Calculated properties

- Ir (space group Fm-3m), step along [1-12] on the (110) surface, unreconstructed, one layer high, from the vicinal (7 5 -1) surface with terraces 6.6 Å wide, for the Ir atom with 6 neighbours within 3.25 Å: PBEsol z − z$_{bulk}$ (z along the outward normal of the vicinal surface) -0.20 Å, mean bond-length relaxation (d − d$_{bulk}$)/d$_{bulk}$ -3.8 %, mean energy of the filled d states (E$_F$ set to zero) -2.83 eV
- bixbyite In$_2$O$_3$ (space group Ia$\bar{3}$), selenium incorporated on the oxygen sublattice, total magnetic moment 0 μB for q = +4 and 1 μB for q = +3: r²SCAN + one-dimensional multiphonon theory with HSE06 coupling (remark: it has rearranged away from the named sites; one charge is never the lowest (negative U); from an extrapolated curve; other routes probably dominate; such values missed their lab check badly, and real capture can be far faster) σ$_n$ (direct multiphonon, 300 K, q = +4) 1.8e-18 cm²
- C (space group Fd-3m), Al on C's site next to interstitial C, in its lowest form at each charge: HSE06 (remark: the spin is unsure) CTL (-1/-2) referenced to the valence band edge, cell volume changed hydrostatically by -1.5% 3.981 eV, CTL (-1/-2) referenced to the valence band edge, cell volume changed hydrostatically by +1.5% 3.975 eV, defect level (-1/-2) above E$_v$ with -2% biaxial strain in the (001) plane, in the energetically preferred orientation 3.717 eV, defect level (-1/-2) above E$_v$ with +2% biaxial strain in the (001) plane, in the energetically preferred orientation 3.694 eV, (-1/-2) charge transition level above the VBM at -1% strain under uniaxial stress along [110], most favorable defect orientation 3.868 eV, (-1/-2) charge transition level above the VBM at +1% strain under uniaxial stress along [110], most favorable defect orientation 3.893 eV
- zinc-blende InP (space group F$\bar{4}$3m), silicon–phosphorus complex (Si$_\text{In}$–P$_\text{In}$), charge +2, spin 1/2, about Cs symmetry, nucleus: Si with 4 P at 2.28 to 2.30 Å, part of the defect, 2.28 Å from the atom with the most spin: r²SCAN on HSE06 geometries spin density integrated over the atom's Voronoi cell 0.043 electrons
- reaction SiH$_3$CH$_3$* → SiH$_2$CH$_3$* + H* on Ni-terminated δ-Ni$_2$Si(100) (axes b < a < c) precovered with 2.9 PF$_3$ per nm², A = 1.05 nm²: harmonic transition-state theory on optB88-vdW//rev-vdW-DF2 (remark: the same calculation in rev-vdW-DF2 missed its lab check on clean surfaces' barriers; the layer rearranges into a higher form than its reference, and a lower one may exist) log10 k$_b$ (s⁻¹ per site, unit coverages) at 300 °C 8.0, log₁₀ of the reaction probability per gas-surface collision at 300 °C, without blocking by the layer 0.0
- the aqueous cleavage of the Si-N bond of Si(NH2)(OH)2-NH2 (a cluster model of silicon nitride) by OH⁻ with N(CH3)4⁺, 3 further explicit waters, etchant at 1 mol/L, its parts already together, associative path: ωB97M-V/SMD//B3LYP-D4 (remark: this method missed its lab check) Gibbs free energy of the product complex relative to the separated reactants at 25 °C -56.0 kJ mol⁻¹
- the second intermediate in the aqueous cleavage of the Si-N bond of Si(NHSiH3)(NH2)2-NH2 (a cluster model of silicon nitride) by water (helped by H3PO4), 3 further explicit waters, etchant at 1 mol/L, associative path; at this point: adduct: B3LYP-D4/C-PCM Si–N distance to the leaving group 1.747 Å, ∠(new ligand–central atom–leaving group) 120 degrees
- porous organosilicate glass (SiCOH) with two methyl groups to three Si (modelled as Si27C18O45H54), reaction Si-O + CH3OH → Si-OCH3 + H-O of one molecule with one Si-O bond, at one 1.61 Å bond picked for a low transition state, with the attacked Si bonded to 4 O, and the leaving O to 2 Si at an angle of 148° to the bond: r²SCAN+rVV10 (remark: this method missed its lab check on reaction energies; the glass is a bond-switching model) change in Gibbs free energy on reaction at 1 bar per gaseous species and 25 °C 0.30 eV, change in Gibbs free energy on reaction at 1 bar per gaseous species and 400 °C 0.95 eV, change in Gibbs free energy on reaction at 1 bar per gaseous species and 900 °C 1.76 eV
- near-interface V_N, SiO$_2$ on the polar faces of Al$_{0.25}$Ga$_{0.75}$N, 5.9 Å into the Al0.25Ga0.75N from interface 2, the N face, (000-1), of Al0.25Ga0.75N against SiO2, total charge +1, reaction: the N vacancy + H2 → 2 H on its cations: HISS (remark: one path at one site in one model; the H2 is bound to the site; the start is hardly a minimum; not checked against measurements) forward activation energy 0.04 eV, reaction energy -2.42 eV
- wurtzite GaN (space group P63mc), As on N's site next to Mn on Ga's site, charge -1, spin 5/2, about C3v symmetry, nucleus: Ga with 4 N at 1.90 to 1.99 Å, 2.84 Å from the atom with the most spin, mean of 3 alike: r²SCAN on HSE06 geometries (remark: the isotropic part lacks core polarization; in a test radical the isotropic part was over 25% off the all-electron value) isotropic hf interaction constant a of ⁶⁹Ga 1.72 MHz, Ga-69 dipolar hyperfine constant A$_{dip}$ (A∥ = A$_{iso}$ + 2A_dip) -0.51 MHz
- Al/Mo(110) (single adatom, 1.5% biaxial compression): PBEsol (remark: the same calculation in r2SCAN+rVV10 missed its lab check on metal adatoms) adatom adsorption energy, E$_{ads}$ = E(slab+atom) − E(slab) − E(atom) -4.179 eV
- monoclinic HfO$_2$ (space group P2$_1$/c), tantalum–carbon complex (Ta$_\text{Hf}$–C$_\text{O}$), charge 0, spin 1/2, on the O site with 4 Hf at a mean 2.20 Å, about C1 symmetry, nucleus: O with 3 Hf at 2.04 to 2.15 Å, 2.9 Å from the atom with the most spin: DD-PBE0 on HSE06 geometries (remark: this charge is never the stable one) ¹⁷O Fermi contact term -8.44 MHz, anisotropic ¹⁷O hyperfine coupling constant b (A∥ = a + 2b) -4.21 MHz, ¹⁷O quadrupole coupling constant -0.66 MHz, spin density integrated over the atom's Voronoi cell 0.028 electrons
- amorphous Hf$_2$Si$_2$O$_5$N$_2$ network, reaction Hf-N + H2 → Hf-H + H-N of one molecule with one Hf-N bond, one typical bond, r = 2.46 Å, θ(Hf–N–X) = 94°/94°/127°, nearest neighbors of attacked Hf: 5 O and 3 N, of leaving N: 1 Si and 3 Hf: PBE0-D3(BJ) on r²SCAN+rVV10 geometries (remark: a learned potential made the glass) calculated supercell bandgap at the Γ point prior to insertion of the molecule 5.32 eV, calculated Γ-point electronic gap of the cell in the initial state (molecule in place, not yet reacted) 5.27 eV, calculated band gap E$_g$ of the simulation cell (Γ point, product) 5.10 eV
- AlN(10-10), with one OH on each top Al and one H on each top N, band of the O-H stretch of hydrogen-bonded OH bonded to Al (one mode per cell) at the reacting site after the step O-H* + SiMe3(NMe2) → O-SiMe3* + HNMe2, 0.9 nm² cell: PBEsol (remark: the product may have lower forms) average length of the stretching bonds 0.983 Å
- Si (space group Fd-3m), Pt on Si's site at the perfect screw dislocation, Burgers vector 1/2⟨110⟩, line along ⟨110⟩, core structure: glide set, reconstructed with a double period, one defect per 15.4 Å of line: r²SCAN (remark: this method missed its lab check) E$_b$ to the dislocation (q = 0, E$_b$ > 0 attractive) 1.51 eV
- In-Ga-O in the amorphous phase (In:Ga at. ratio 2:1), In atom (bonded to 6 O; to 5 O without the defect; 2.70 Å from the defect) at interstitial H (charge +1; as a hydroxyl; nearest metals Ga at 2.4 Å, In at 2.6 Å, Ga at 2.7 Å, In at 2.7 Å and Ga at 2.8 Å): LAK on r²SCAN geometries (remark: such values missed their lab check, which had only other elements; a learned potential made the glass) nuclear quadrupole interaction constant C_Q(¹¹⁵In) 300 MHz